| Compound | Space group | Case | Method | Remark | Result |
|---|---|---|---|---|---|
| gas-phase ion-pair formation e⁻ + CuCp(SMe2) → CuCp⁻ + Me2S⁺ + e⁻ | - | - | r2SCAN-D4//ωB97X-D3(BJ) | not checked against measurements; a structure keeps a stray imaginary mode | thermodynamic threshold energy at 0 K 9.29 eV |
| gaseous MoSF⁺ | - | triplet, cation of: fluorosulfidomolybdenum | ωB97X-D3(BJ) | - | mode 1 harmonic frequency (3 modes sorted low to high) 153 1/cm; mode 2 harmonic frequency (3 modes sorted low to high) 642 1/cm; mode 3 harmonic frequency (3 modes sorted low to high) 738 1/cm |
| amorphous In-Ga-Zn oxide (In:Ga:Zn = 1:1:2) | - | O atom (bonded to 1 In and 3 Zn; 3.18 Å from the defect) at an O vacancy (charge +2; the missing O was bonded to 2 In and 2 Zn; nearest metals Zn at 2.0 Å, In at 2.4 Å, In at 2.4 Å, Zn at 3.0 Å and Ga at 3.4 Å) | r2SCAN | such values missed their lab check; a learned potential made the glass; includes a lasting rearrangement of the glass | ¹⁷O quadrupolar coupling constant C_Q 2.37 MHz; EFG asymmetry parameter η 0.70 |
| 6-atom Ru nanocluster on β-Si3N4(10-10) whose surface holds 4.5 NH2 and 4.5 NH per nm² | - | best structure from the search, no reaction with the substrate | r2SCAN+rVV10 | this method missed its lab check; may include a change of the surface itself; rests on an intact structure that is metastable against reacting with the surface | −E_form per atom of the adsorbed cluster, relative to isolated adatoms (positive = stable) 2.52 eV |
| aqueous cleavage of the Si-Si bond of SiH(OSiH3)(SiH3)-SiH3 (a cluster model of silicon's native oxide) by F⁻ | - | 3 extra explicit H2O, [etchant] = 1 M, associative pathway | PBE0-D3(BJ)/SMD//B3LYP-D4 | this method missed its lab check | free energy of the pre-reaction complex with respect to the isolated reactants at 25 °C 26.6 kJ/mol; relative free energy ΔG of the adduct IM1 at 25 °C (separated reactants taken as zero) 34.3 kJ/mol; G(INT2) − G(separated reactants) at 25 °C (bond broken, new group on the center) 68.9 kJ/mol; ΔG(INT3) vs. separated reactants (bond broken, new group on the center, 25 °C) 74.7 kJ/mol; fourth transition-state free energy with respect to infinitely separated reactants (hydrogen transfer, 25 °C) 74.6 kJ/mol; ΔG(separated reactants → product complex) at 25 °C -40.6 kJ/mol |
| HfSiO4 | I41/amd | vacancy of O next to a vacancy of O, in its lowest form at each charge | HSE06 | not checked against measurements | lowest principal elastic dipole moment at charge +4 and EF = Ev (positive sign: defect expands the lattice) 1.4 eV; median eigenvalue of Pij for q = +4 and EF = Ev (positive = lattice expansion) 6.3 eV; elastic dipole tensor, max. principal value (q = +4, EF at VBM, > 0 for expansion) 15.5 eV |
| alpha-quartz SiO2 | P3221 | interstitial H, charge +1, C1 symmetry, local vibrational mode: the 2nd highest of 2, a bend or wag of H across its bond to O | PBEsol at r2SCAN's lattice | may depend on the cell's size and k-points | ν_harm 1313 1/cm |
| amorphous In-Ga oxide (In:Ga = 3:1) | - | In atom (bonded to 6 O; 3.08 Å from the defect) at interstitial H (charge -1; as a hydroxyl; nearest metals In at 2.6 Å, Ga at 2.6 Å, In at 2.8 Å, In at 2.8 Å and In at 3.1 Å) | r2SCAN | such values missed their lab check, which had only other elements; a learned potential made the glass; it may ionize in a larger cell; metals trap two of the electrons, and in HSE06 such forms are almost never as stable as charge +1; includes a lasting rearrangement of the glass | quadrupole coupling constant C_Q of ¹¹⁵In 116 MHz; EFG asymmetry parameter η 0.80 |